When Ta₄NbVN₆ (P-6) is calculated with GGA-PBEsol, the frequency of the lowest Γ-point optical mode (negative values denote imaginary frequencies) is 151.2 cm^-1. We ran PET-OMat-S (machine-learned potential) on ordered In₀.₂Al₀.₈P (Imm2) and found that its frequency of the lowest Γ-point optical mode (negative values denote imaginary frequencies) is 73.20 cm^-1, its average κ_L at 300 K is 24.43 W/(m·K) and its directionally averaged lattice thermal conductivity at 300 K without isotope scattering is 24.47 W/(m·K). We ran r2SCAN meta-GGA on RbAuS₂ (P4/mbm) and found that its effective mass of electrons is 0.66 m_e. When K₂SnH₆ (P-3m1) is calculated with r2SCAN meta-GGA, the density is 2.615 g/cm^3, the mean nearest-neighbour (NN) spacing is 2.089 Å, the a is 5.692 Å, the length of lattice vector c is 4.592 Å and the ⟨d⟩ from the Sn site to its 6 NNs is 1.870 Å. We ran HSE06 hybrid DFT on ordered AlP₀.₅As₀.₅ (P-4m2) (ε_[001] = -1.2%, uniaxial) and found that its calculated E_g (direct) is 2.078 eV. When ordered NbAs₀.₅P₀.₅ (R3m) is calculated with GGA-PBEsol, the average DOS within approximately ±0.2 eV of the Fermi level is 0.798 states/eV per atom, the average v_F is 4.460 10⁵ m/s, the G_VRH is 72.67 GPa, the Hill-averaged Young's modulus is 191.2 GPa, the elastic stiffness coefficient c11 is 241.4 GPa and the elastic stiffness coefficient c12 is 97.81 GPa. When Zr₂NbNi₂ (Immm) is calculated with HSE06 hybrid DFT, the frequency of the lowest Γ-point optical mode (negative values denote imaginary frequencies) is 114.3 cm^-1. We ran r2SCAN meta-GGA on Mg₂Sc₂Au₄B (I4/mmm) (lattice parameters set to Mg₂Sc₂Ir₄B values) and found that its average DOS within approximately ±0.2 eV of the Fermi level is 0.499 states/eV per atom.